GaN (101̄0) (clean, 1 Al in nearest like top-layer site not bonded to reaction site), reaction NH3(g) → NH2* + H* (dissociative adsorption; NH2 goes to the Ga atom and H to the N atom) at two bonded surface atoms (bare Ga and bare N), 1.32 nm² supercell by HSE06-D3(BJ)//r2SCAN+rVV10 (remark: not checked against measurements) -> reaction energy with the separated reactants as the zero of energy, to the product -2.15 eV